[DFT-HSE06] Zn2CdS3 in Cm, Al substitutional on Cd (site 2 of 2), on 1 of 6 sublattice sites: computed widest band gap in the vicinity of the Fermi level = 2.821 eV, computed HOMO-LUMO energy gap ΔEHL = 0.000 eV
[DFT-r2SCAN] Fe4B3 in C2/c, (001) facet, thickness t = 3.7 Å: mean density of states in a window of roughly ±0.2 eV centred on EF = 0.428 states/eV per atom, spin polarization near EF = -10.26 %, maximum atom-resolved spin moment = 2.756 μ_B